LuZrMnB6 (space group Pmma) / DFT (r2SCAN) / cell volume per atom: 9.6 Å³/atom
Mn3Co (space group P42/mnm) / DFT (r2SCAN) / maximum local magnetic moment: 3.51 μ_B / magnetisation μ0M: 0.00 T / spin polarization ratio at the Fermi energy (absolute value): 0.00 % / FM stabilisation energy against the most favourable competing order: -197 meV per magnetic atom
HfWO4 (space group P-1) / DFT (r2SCAN) / density: 10.20 g/cc / E_compound − E_competing phases: 109 meV atom⁻¹ / atomization energy per atom: 7.12 eV per atom
Ga2GeSb (space group R3m), spin-restricted / r2SCAN+rVV10 / formation energy per atom: -0.03 eV per atom
Ti3Nb2Mn5 (space group C2/m) / DFT (r2SCAN) (remark: the magnetic order is undecided) / magnetic moment: 0.37 μB/atom
Cs12TiPb5Sn3S4(110) surface (space group P1) / r2SCAN+rVV10 / surface energy per unit area: 0.19 J/m^2
Cs2SbH (space group I4mm) / r2SCAN+rVV10 / formation energy per atom: -0.46 eV per atom
Hf10Rh4Zn (space group I4/mmm) / DFT (r2SCAN) / formation energy per atom: -0.56 eV per atom
SrLa3SbSe4 (space group P4/mmm) / DFT (r2SCAN) / density: 5.41 g/cc / E_compound − E_competing phases: 313 meV atom⁻¹ / atomization energy per atom: 4.78 eV per atom / density of states at the Fermi energy: 0.15 per eV per atom
NaRaP(10-11) surface (space group P-62m) / DFT (r2SCAN) / surface energy per unit area: 0.54 J/m^2
ReN2 (space group Fd-3m) / DFT (r2SCAN) / bulk modulus B0: 138 GPa
K5Ti6Te12 (space group Pm), (10-1) surface / r2SCAN+rVV10 / surface energy per unit area: 0.34 J/m^2
MnWO4(SeO3) (space group P21/c) / r2SCAN+U+rVV10 (remark: the magnetic order is undecided) / maximum local magnetic moment: 2.55 μ_B / magnetisation μ0M: 0.29 T / FM stabilisation energy against the most favourable competing order: 0.0 meV per magnetic atom
NaInO2 (space group R-3m) / DFT (r2SCAN) / magnetic moment: 0.00 μB/atom
Au2AgGa (space group I-4) / DFT (r2SCAN) / magnetic moment: 0.00 μB/atom
MoMn3As3 (space group Cm) / r2SCAN+rVV10 / formation energy per atom: -0.37 eV per atom
VCoRuSi (space group P4/nmm) / DFT (r2SCAN) / formation energy per atom: -0.54 eV per atom
Nd2TiVO6 (space group C2/c), (001) surface / DFT (r2SCAN) (remark: perhaps lowered by a distortion) / surface energy per unit area: 1.45 J/m^2
TaVPt6 (space group P4/mmm) / DFT (r2SCAN) / cell volume per atom: 15.2 Å³/atom
Cu2CrO5 (space group I41/a) / DFT (r2SCAN) / density: 4.66 g/cc / atomization energy per atom: 4.40 eV per atom
CrTa2O7(112) surface (space group I-4m2) / DFT (r2SCAN) / surface energy per unit area: 1.25 J/m^2
Li2C2O4·10H2O (space group P-1) / r2SCAN+rVV10 / calculated band-gap energy: 3.94 eV
XeBr2 (space group Cmce), spin-restricted / r2SCAN+rVV10 / density: 4.50 g/cc / atomization energy per atom: 0.63 eV per atom
Ba5B29O4 (space group P21/c) / DFT (r2SCAN) / density: 4.32 g/cc / E_compound − E_competing phases: 9 meV atom⁻¹ / atomization energy per atom: 6.20 eV per atom
Zr2Mn3Ga (space group R-3m) / DFT (r2SCAN) / magnetic moment: 0.00 μB/atom
Sr2NiN2 (space group I4/mmm) / DFT (r2SCAN) / shear modulus G: 41 GPa / Young's modulus (Y): 104 GPa
K2NaAlH6 (space group Fm-3m) / DFT (r2SCAN) / shear modulus G: 25 GPa / Young's modulus (Y): 58 GPa
tetragonal CsN3(112) surface / DFT (r2SCAN) / surface energy per unit area: 0.15 J/m^2
Mn5FeGe3(11-20) surface (space group P63/mcm) / DFT (r2SCAN) / surface energy per unit area: 1.23 J/m^2
La2CoSb3 (space group Ibca) / r2SCAN+rVV10 / calculated band-gap energy: 0.00 eV
NbSiO4 (space group Pnma) / DFT (r2SCAN) / density: 4.43 g/cc / E_compound − E_competing phases: 82 meV atom⁻¹ / atomization energy per atom: 6.57 eV per atom
NiZrSe5 (space group Pmn21) / HSE06+D3 / cell volume per atom: 20.9 Å³/atom